* Pb2Sn2Se2TeS (space group Cm), -1.6% uniaxial strain along [010]: DFT (PBEsol) (remark: doubtful: this method may have relaxed the cell to another structure than the given one) frequency of the lowest Γ-point optical mode (negative values denote imaginary frequencies) 35.08 cm⁻¹
* Ge12 Si3 Sn1 (space group P3m1), (0001) in-plane biaxial strain of +1.5%: PET-MAD-S 1.6 (machine-learned potential) (remark: without LO-TO splitting) highest-frequency Γ mode without LO–TO splitting 391 cm⁻¹